First-principles data

PBEsol + Boltzmann transport gives hcp Ru(10-11) with a flat, clean surface (cleaved so that the top layer lies 0.34 Å above the next layer, surface cell of 105 Å²) (remark: the same calculation in r2SCAN missed its lab check) a diffuseness 1 - p of electron scattering (share of drift momentum lost, 0 if specular) of 0.519, an added resistivity times thickness per surface of a thick film (averaged over current directions) of 4.70 μΩ cm nm, an added resistivity times thickness per surface of a thick film (current along [1-210]) of 3.98 μΩ cm nm, an added resistivity times thickness per surface of a thick film (current along [10-1-2]) of 5.41 μΩ cm nm, a diffuseness 1 - p of electron scattering (share of drift momentum lost, 0 if specular) (before relaxation) of 0.524 and an added resistivity times thickness per surface of a thick film (if it were fully diffuse) of 9.05 μΩ cm nm.
LAK + Boltzmann transport predicts that atomic hydrogen on the aluminum-terminated (100) facet of NiAl in the CsCl structure (one adatom per cell) (lateral cell area of 131 Å²) (remark: the same calculation in r2SCAN missed its lab check on pure metals) has a diffuseness 1 - p of electron scattering (share of drift momentum lost, 0 if specular) of 0.055, an added resistivity times thickness per surface of a thick film of 0.62 μΩ cm nm, a diffuse-scattering cross-section per defect of 4.4 Å² and a rise in resistivity times thickness over the clean surface's, scaled to one defect per nm² of 0.50 μΩ cm nm.
LAK + Boltzmann transport predicts that fcc Ir(100) roughened by a half-monolayer strip of its own atoms between two straight steps (about 13.6 Å between adjacent steps, 74 Å² simulation cell area) (remark: the same calculation in r2SCAN missed its lab check) has a diffuseness 1 - p of electron scattering (share of drift momentum lost, 0 if specular) of 0.542, an added resistivity times thickness per surface of a thick film (averaged over current directions) of 4.07 μΩ cm nm, an added resistivity times thickness per surface of a thick film (current along [011], parallel to the steps) of 3.08 μΩ cm nm and an added resistivity times thickness per surface of a thick film (current along [01-1], across the steps) of 5.07 μΩ cm nm.
r2SCAN + Boltzmann transport gives fcc Cu(221) slab with a clean, flat surface (primitive 2D unit cell of the surface) (remark: this method missed its lab check) a diffuseness 1 - p of electron scattering (share of drift momentum lost, 0 if specular) of 0.322, an added resistivity times thickness per surface of a thick film (averaged over current directions) of 3.95 μΩ cm nm, an added resistivity times thickness per surface of a thick film (current along [1-10]) of 1.69 μΩ cm nm, an added resistivity times thickness per surface of a thick film (current along [11-4]) of 6.22 μΩ cm nm, a diffuseness 1 - p of electron scattering (share of drift momentum lost, 0 if specular) (before relaxation) of 0.320 and an added resistivity times thickness per surface of a thick film (if it were fully diffuse) of 12.28 μΩ cm nm.